Within r²SCAN, hexagonal ZnNb3Se6 (P6_322) is found to have a shear modulus of 39 GPa and a Young's modulus of 99 GPa.

Within r²SCAN, trigonal Sc2TaC2 (P-3m1) is found to have a shear modulus of 88 GPa and a Young's modulus of 218 GPa.

Within r²SCAN, TaVO4 (I41md) is found to have a shear modulus of 108 GPa and a Young's modulus of 280 GPa.

Within r²SCAN, rhombohedral ScInTe2 (R-3m) is found to have a shear modulus of 23 GPa and a Young's modulus of 56 GPa.

CaAl12O19 (P63mc) was studied in r²SCAN, where its shear modulus equals 113 GPa and its Young's modulus equals 286 GPa.

D022-TiGa3 (I4/mmm) was studied in r²SCAN, where its shear modulus equals 84 GPa and its Young's modulus equals 202 GPa.

orthorhombic RbGd2CuSe4 (Cmcm) was studied in r²SCAN, where its shear modulus equals 27 GPa and its Young's modulus equals 68 GPa.

Within r2SCAN+U, tetragonal GeV3O9 (P4/ncc) is found to have a shear modulus of 27 GPa and a Young's modulus of 56 GPa.